First-principles data

With r2SCAN, we obtain for VCeOSe2 in C2/m, #12 an average Bader charge of Ce of 2.03 e, an average Bader charge of V of 1.42 e, an average Bader charge of O of -1.31 e and an average Bader charge of Se of -1.07 e.